Computed values

## SrCuZn$_{2}$ (space group R$\bar{3}$m, no. 166)
DFT-r2SCAN results
mean Bader charge on strontium atoms: 1.34 e
mean Bader charge on copper atoms: -0.58 e
mean Bader charge on zinc atoms: -0.38 e

## C$_{18}$H$_{13}$Br$_{3}$N$_{2}$O (space group P$\bar{1}$, no. 2)
r2SCAN+rVV10 results
mean Bader charge on carbon atoms: 0.16 e
mean Bader charge on hydrogen atoms: 0.09 e
mean Bader charge on oxygen atoms: -1.22 e
mean Bader charge on nitrogen atoms: -1.21 e
mean Bader charge on bromine atoms: -0.13 e

## Mg$_{8}$In$_{2}$Sb (space group C2/m, no. 12)
DFT-r2SCAN results
mean Bader charge on magnesium atoms: 1.01 e
mean Bader charge on indium atoms: -2.62 e
mean Bader charge on antimony atoms: -2.87 e

## Cs2Tl2MnCl6 (space group C2/m)
r2SCAN+U+rVV10 results
mean Bader charge on cesium atoms: 0.86 e
mean Bader charge on thallium atoms: 0.72 e
mean Bader charge on manganese atoms: 1.46 e
mean Bader charge on chlorine atoms: -0.77 e

## Ge$_{2}$SeS (space group R3m, no. 160)
r2SCAN+rVV10 results
mean Bader charge on germanium atoms: 0.73 e
mean Bader charge on selenium atoms: -0.64 e
mean Bader charge on sulfur atoms: -0.81 e

## Sc2AgGa9 (space group P4/mmm)
DFT-r2SCAN results
mean Bader charge on scandium atoms: 1.42 e
mean Bader charge on silver atoms: -0.21 e
mean Bader charge on gallium atoms: -0.29 e

## C$_{10}$H$_{18}$FNO$_{3}$ (space group P2$_{1}$, no. 4)
r2SCAN+rVV10 results
mean Bader charge on carbon atoms: 0.43 e
mean Bader charge on hydrogen atoms: 0.07 e
mean Bader charge on oxygen atoms: -1.21 e
mean Bader charge on nitrogen atoms: -1.27 e
mean Bader charge on fluorine atoms: -0.68 e

## Sr$_{2}$In$_{3}$Al (space group P3m1, no. 156)
DFT-r2SCAN results
mean Bader charge on strontium atoms: 1.31 e
mean Bader charge on indium atoms: -0.79 e
mean Bader charge on aluminum atoms: -0.25 e

## Bi$_{5}$CuS$_{8}$ (space group F$\bar{4}$3m, no. 216)
r2SCAN+rVV10 results
mean Bader charge on bismuth atoms: 1.35 e
mean Bader charge on copper atoms: 0.61 e
mean Bader charge on sulfur atoms: -0.92 e

## LaRhCuSi$_{2}$ (space group I$\bar{4}$m2, no. 119)
DFT-r2SCAN results
mean Bader charge on lanthanum atoms: 1.55 e
mean Bader charge on rhodium atoms: -1.04 e
mean Bader charge on copper atoms: -0.19 e
mean Bader charge on silicon atoms: -0.16 e

## Cu$_{6}$IrO$_{8}$Cl (space group Fm$\bar{3}$m, no. 225)
r2SCAN+U results
mean Bader charge on copper atoms: 1.18 e
mean Bader charge on iridium atoms: 1.93 e
mean Bader charge on oxygen atoms: -1.03 e
mean Bader charge on chlorine atoms: -0.77 e

## Hf$_{3}$Ti$_{3}$CoAs$_{2}$ (space group P$\bar{6}$2m, no. 189)
DFT-r2SCAN results
mean Bader charge on hafnium atoms: 1.05 e
mean Bader charge on titanium atoms: 1.01 e
mean Bader charge on cobalt atoms: -2.26 e
mean Bader charge on arsenic atoms: -1.96 e

## C$_{10}$H$_{10}$Br$_{2}$CdN$_{2}$S$_{2}$ (space group Fdd2, no. 43)
r2SCAN+rVV10 results
mean Bader charge on nitrogen atoms: -1.34 e
mean Bader charge on hydrogen atoms: 0.19 e
mean Bader charge on cadmium atoms: 0.96 e
mean Bader charge on carbon atoms: 0.15 e
mean Bader charge on sulfur atoms: -0.18 e
mean Bader charge on bromine atoms: -0.64 e

## C$_{20}$H$_{20}$N$_{4}$O$_{18}$Tb$_{2}$ (space group P$\bar{1}$, no. 2)
r2SCAN+rVV10 results
mean Bader charge on nitrogen atoms: -1.34 e
mean Bader charge on hydrogen atoms: 0.47 e
mean Bader charge on terbium atoms: 2.34 e
mean Bader charge on carbon atoms: 0.72 e
mean Bader charge on oxygen atoms: -1.28 e

## Cr$_{2}$AlB$_{2}$ (space group P4/mbm, no. 127)
DFT-r2SCAN results
mean Bader charge on chromium atoms: 0.44 e
mean Bader charge on aluminum atoms: 2.14 e
mean Bader charge on boron atoms: -1.51 e

## Pd$_{6}$PtCu (space group P4/mmm, no. 123)
DFT-r2SCAN results
mean Bader charge on palladium atoms: -0.01 e
mean Bader charge on platinum atoms: -0.20 e
mean Bader charge on copper atoms: 0.29 e

## Ba$_{2}$YGaTe$_{5}$ (space group Cmc2$_{1}$, no. 36)
r2SCAN+rVV10 results
mean Bader charge on barium atoms: 1.41 e
mean Bader charge on yttrium atoms: 1.86 e
mean Bader charge on gallium atoms: 0.67 e
mean Bader charge on tellurium atoms: -1.07 e

## YMg$_{7}$Zn$_{5}$ (space group Imm2, no. 44)
DFT-r2SCAN results
mean Bader charge on yttrium atoms: 1.34 e
mean Bader charge on zinc atoms: -1.88 e

## YVGe (space group P4/nmm, no. 129)
DFT-r2SCAN results
mean Bader charge on yttrium atoms: 1.45 e
mean Bader charge on vanadium atoms: 0.55 e
mean Bader charge on germanium atoms: -2.01 e

## VHBrCl$_{6}$ (space group P1, no. 1)
r2SCAN+rVV10 results
mean Bader charge on vanadium atoms: 1.86 e
mean Bader charge on hydrogen atoms: 0.36 e
mean Bader charge on bromine atoms: 0.20 e
mean Bader charge on chlorine atoms: -0.40 e

## CsAsS$_{2}$ (space group C2/c, no. 15)
r2SCAN+rVV10 results
mean Bader charge on cesium atoms: 0.83 e
mean Bader charge on arsenic atoms: 0.83 e
mean Bader charge on sulfur atoms: -0.83 e

## Sc$_{6}$C$_{3}$Se$_{2}$ (space group C2/m, no. 12)
DFT-r2SCAN results
mean Bader charge on scandium atoms: 1.64 e
mean Bader charge on carbon atoms: -2.31 e
mean Bader charge on selenium atoms: -1.46 e

## Ti$_{2}$NbAuC (space group P4/mmm, no. 123)
DFT-r2SCAN results
mean Bader charge on titanium atoms: 1.49 e
mean Bader charge on niobium atoms: 1.30 e
mean Bader charge on gold atoms: -2.09 e
mean Bader charge on carbon atoms: -2.19 e

## V$_{2}$Ni (space group P4$_{2}$/mnm, no. 136)
DFT-r2SCAN results
mean Bader charge on vanadium atoms: 0.57 e
mean Bader charge on nickel atoms: -1.14 e